DFT results

r²SCAN gives CHoN2O2Tb (P3m1, trigonal) a hole mass (in the ab plane) of 2.8 m_e and a hole mass (along c) of 3.3 m_e. r2SCAN+rVV10 gives C6H12Li2O12S2 (P-1, triclinic) an electrons per atom (filled shells, S 3p) of 1.3 and a band centre from the valence band top (filled shells, S 3p) of -7.24 eV. r²SCAN gives La2N6P2Ti (R-3m, rhombohedral) a distance to the next valence band of 0.73 eV. r²SCAN gives MoV8 (I4/mmm, tetragonal) a mean Bader charge (V) of 0.12 e and a mean Bader charge (Mo) of -0.96 e.